DFT results

formula	space group	case	method	remark	result	measured
Sr2Ca2Cd2P2BiSb	Cm	-	PBEsol	-	wavenumber of the lowest-lying optical phonon at the Brillouin zone centre (negative if imaginary) 39.69 cm⁻¹	-
cubic CoIn$_2$Pd	Fm$\bar{3}$m	-	HSE06	-	wavenumber of the lowest-lying optical phonon at the Brillouin zone centre (negative if imaginary) 117.9 cm⁻¹	-
tetragonal AlMg$_2$Rh$_4$Si	P4/mmm	-	PBEsol	-	wavenumber of the lowest-lying optical phonon at the Brillouin zone centre (negative if imaginary) 137.1 cm⁻¹; phonon-induced electrical resistivity parallel to the basal plane at 300 K 3.443 μΩ-cm; c-axis ρ$_e$-ph at 300 K 3.680 μΩ-cm; e-ph coupling constant 0.064; average distance an electron travels between collisions at 300 K 59.42 nm	-
ZrTiAg	P4/nmm	-	MACE-MPA-0 (machine-learned potential)	-	wavenumber of the lowest-lying optical phonon at the Brillouin zone centre (negative if imaginary) 67.36 cm⁻¹	-
SrLa2Hg3	P4/mmm	-	PET-MAD-S 1.6 (machine-learned potential)	-	wavenumber of the lowest-lying optical phonon at the Brillouin zone centre (negative if imaginary) 38.75 cm⁻¹	-
CdHgZnTe3	Imm2	-	PBEsol	-	wavenumber of the lowest-lying optical phonon at the Brillouin zone centre (negative if imaginary) 25.57 cm⁻¹; orientation-averaged phonon thermal conductivity at 300 K 1.898 W/(m·K); average κ$_L$ at 300 K (isotopically pure) 1.915 W/(m·K)	-
tetragonal Cd$_5$S$_2$SeTe$_2$	I$\bar{4}$m2	-	PET-OMat-S+D3(BJ) (machine-learned potential)	-	wavenumber of the lowest-lying optical phonon at the Brillouin zone centre (negative if imaginary) 27.08 cm⁻¹; orientation-averaged phonon thermal conductivity at 300 K 2.485 W/(m·K); basal-plane (⊥ c) lattice thermal conductivity at T = 300 K 2.919 W/(m·K); average κ$_L$ at 300 K (isotopically pure) 2.514 W/(m·K)	-
rhombohedral Au$_3$BiInSn	R3	-	HSE06	-	wavenumber of the lowest-lying optical phonon at the Brillouin zone centre (negative if imaginary) 29.93 cm⁻¹	-
orthorhombic AgBi$_2$CoIn$_2$	F222	-	PET-OMat-S (machine-learned potential)	-	wavenumber of the lowest-lying optical phonon at the Brillouin zone centre (negative if imaginary) 24.62 cm⁻¹	-
epsilon1-Cu3Ge	Pmmn	-1.5% uniaxial strain along [001], other dimensions held	MACE-MPA-0 (machine-learned potential)	-	wavenumber of the lowest-lying optical phonon at the Brillouin zone centre (negative if imaginary) 88.13 cm⁻¹	-
rhombohedral GeLu$_2$MgO$_6$	R3	(0001)-plane biaxial strain: +2.4%, cell clamped out of plane	r2SCAN	-	wavenumber of the lowest-lying optical phonon at the Brillouin zone centre (negative if imaginary) 118.6 cm⁻¹; one-third of the trace of the high-frequency dielectric tensor 3.874; mean long-wavelength refractive index 1.968; extraordinary minus ordinary refractive index -0.051	-
Mg2Sc2MoWO8	C2/m	at 5 GPa	HSE06	not the ground state	wavenumber of the lowest-lying optical phonon at the Brillouin zone centre (negative if imaginary) -236.1 cm⁻¹	-
trigonal S$_4$Se$_2$Sn$_2$Zr	P3m1	-	MACE-MPA-0+D3(BJ) (machine-learned potential)	-	wavenumber of the lowest-lying optical phonon at the Brillouin zone centre (negative if imaginary) 23.17 cm⁻¹	-
monoclinic As$_3$GaIn$_3$Sb	Pm	-	PBEsol	-	wavenumber of the lowest-lying optical phonon at the Brillouin zone centre (negative if imaginary) 30.98 cm⁻¹	-
orthorhombic AuLuOS	Cmme	-	SevenNet-0 (machine-learned potential)	-	wavenumber of the lowest-lying optical phonon at the Brillouin zone centre (negative if imaginary) 12.10 cm⁻¹	-
trigonal Ca$_2$F$_2$S	P$\bar{3}$m1	sheared by +4.5% between the [0001] and [1$\bar{1}$00] axes	r2SCAN	-	wavenumber of the lowest-lying optical phonon at the Brillouin zone centre (negative if imaginary) 149.6 cm⁻¹; one-third of the trace of the high-frequency dielectric tensor 3.176; mean long-wavelength refractive index 1.782	-
triclinic CuO$_4$W	-	-	MACE-MPA-0 (machine-learned potential)	not the ground state	wavenumber of the lowest-lying optical phonon at the Brillouin zone centre (negative if imaginary) 74.64 cm⁻¹	-
monoclinic Al$_2$AsB$_2$PSb$_2$	C2	-	PBEsol	-	wavenumber of the lowest-lying optical phonon at the Brillouin zone centre (negative if imaginary) 88.36 cm⁻¹	-
WTiZrSnS8	P-1	-	SevenNet-l3i5 (machine-learned potential)	-	wavenumber of the lowest-lying optical phonon at the Brillouin zone centre (negative if imaginary) -57.29 cm⁻¹	-
orthorhombic Al$_4$MgY	Immm	-	PBEsol	-	wavenumber of the lowest-lying optical phonon at the Brillouin zone centre (negative if imaginary) 28.35 cm⁻¹; e-ph coupling constant 0.341; average distance an electron travels between collisions at 300 K 10.81 nm	-
trigonal C$_4$NbSi$_2$Ta	P3m1	uniaxial strain ∥ [11$\bar{2}$0]: -1.6%	PET-OMAD-S (machine-learned potential)	-	wavenumber of the lowest-lying optical phonon at the Brillouin zone centre (negative if imaginary) 67.69 cm⁻¹	-
InTlBi2	I-42d	-	SevenNet-0 (machine-learned potential)	-	wavenumber of the lowest-lying optical phonon at the Brillouin zone centre (negative if imaginary) 32.08 cm⁻¹	-
cubic CaF$_6$He$_2$Ti	Fm$\bar{3}$m	-	r2SCAN	-	wavenumber of the lowest-lying optical phonon at the Brillouin zone centre (negative if imaginary) 48.81 cm⁻¹; one-third of the trace of the high-frequency dielectric tensor 2.090; mean long-wavelength refractive index 1.446; extraordinary minus ordinary refractive index 0.000	-
tetragonal Cs$_2$F$_5$MoO	I4mm	-	PBEsol0	-	wavenumber of the lowest-lying optical phonon at the Brillouin zone centre (negative if imaginary) 39.82 cm⁻¹	-
Ta4BN	I-4m2	-	PBEsol	-	wavenumber of the lowest-lying optical phonon at the Brillouin zone centre (negative if imaginary) 123.4 cm⁻¹; phonon-induced electrical resistivity parallel to the basal plane at 300 K 78.80 μΩ-cm; c-axis ρ$_e$-ph at 300 K 202.3 μΩ-cm; e-ph coupling constant 0.943; average distance an electron travels between collisions at 300 K 1.600 nm	-
tetragonal Ga$_3$SiY$_6$Zn$_2$	I4mm	-	PBEsol	-	wavenumber of the lowest-lying optical phonon at the Brillouin zone centre (negative if imaginary) 73.73 cm⁻¹	-
monoclinic Bi$_2$GaInS$_2$	Cm	sheared by +1.12% between the [001] and [010] axes	rVV10	-	wavenumber of the lowest-lying optical phonon at the Brillouin zone centre (negative if imaginary) 39.82 cm⁻¹	-
BaZrO3	I4/mcm	+3% biaxial strain in the (001) plane	r2SCAN	-	wavenumber of the lowest-lying optical phonon at the Brillouin zone centre (negative if imaginary) -37.15 cm⁻¹; one-third of the trace of the high-frequency dielectric tensor 4.481; mean long-wavelength refractive index 2.117; extraordinary minus ordinary refractive index 0.013	unstrained BaZrO3 (Pm-3m): electronic permittivity = 4
Cs4Sn3PbSb4	P3m1	-0.8% biaxial strain in the (10-10) plane	r2SCAN	-	wavenumber of the lowest-lying optical phonon at the Brillouin zone centre (negative if imaginary) 32.15 cm⁻¹	-
rhombohedral CoGe$_4$Ni	R$\bar{3}$m	-	r2SCAN	-	wavenumber of the lowest-lying optical phonon at the Brillouin zone centre (negative if imaginary) 77.78 cm⁻¹	-
HfV2Rh9	P-3m1	+0.8% biaxial strain in the (0001) plane	r2SCAN	-	wavenumber of the lowest-lying optical phonon at the Brillouin zone centre (negative if imaginary) 85.26 cm⁻¹	-
Co3Si	P63/mmc	-2.4% uniaxial strain along [0001]	GFN1-xTB (tight binding)	-	wavenumber of the lowest-lying optical phonon at the Brillouin zone centre (negative if imaginary) 87.41 cm⁻¹	-